transition-state theory on rev-vdW-DF2//r2SCAN+rVV10 run on amorphous SiO2 film surface with an areal OH density of 4.1/nm², MoF6 adsorbed on a full inhibitor layer of ethanol (bound by EtOH + OH* → C2H5O* + H2O; 3.4 per nm²), A = 1.45 nm², P = 10 Pa (remark: not checked against measurements; one patch of a glass that a learned potential made; the slab has a lower form; with estimated vibrations) finished: log10 of the equilibrium site occupancy (fraction of sites) by the intact molecule at 400 °C, neglecting reactions = -10.0